Simulation summary

compound, symmetry, system, theory, remark, result
interstitial O near the a-Al2O3/a-SiO2 interface, -, "5.5 Å deep in the amorphous Al2O3 measured from interface #2, number of bonds: 1 to O for charge +2 e, 2 to Al for charge -2 e", TASK, one site in one model; includes a wider rearrangement of the stack; the defect moves or rebonds away from this site; not converged with the cell's size; its depth differs with its charge; the same calculation in HSE06 missed its lab check, defect level (0/-2) above EV of a-Al2O3 1.38 eV
wurtzite GaN, P63mc, "Ge on Ga's site next to Mn on Ga's site, charge 0, spin 5/2, about C1 symmetry, nucleus: N with 1 Ge at 1.83 Å, 2 Ga at 1.94 to 1.95 Å and 1 Mn at 2.11 Å, 2.11 Å from the atom with the most spin", HSE06, -, principal component of A(¹⁴N) with the smallest absolute value 0.96 MHz; principal component of A(¹⁴N) with the second-largest magnitude 1.10 MHz; largest-magnitude principal component of the nitrogen-14 hyperfine interaction 2.13 MHz; core contribution to A_iso(¹⁴N) -0.21 MHz
fluorinated (-111) surface of monoclinic ZrO2 with 18.0 F atoms per nm², -, "ligand transfer F* + SiCl4 → Cl* + SiFCl3, which hands Cl to a top Zr atom (originally bonded to 5 F and 3 O; already with 2 Cl in place of as many F), periodic surface cell, 1.33 nm² in area", HSE06-D3(BJ)//r2SCAN+rVV10, "not checked against measurements; the starting surface has a lower form; the surface is metastable, as it has a lower form", "adsorption energy before reaction (negative if bound) -0.63 eV; net reaction energy including product desorption, relative to the separated reactants 0.16 eV; final-state energy before desorption, relative to the separated reactants -0.22 eV; desorption energy of the volatile product 0.39 eV"
an O vacancy near the interface of orthorhombic HfO2(100) on amorphous SiO2, -, "0.3 Å into the orthorhombic HfO2 from interface 2, at a site bonded to 2 Hf + 1 Si", HSE06, one site in one model; shallow levels aren't counted; the defect moves or rebonds away from this site, thermodynamically stable charge state at EF = E_VBM of orthorhombic HfO2 2 e; stable charge state with the Fermi level at the CBM of orthorhombic HfO2 -2 e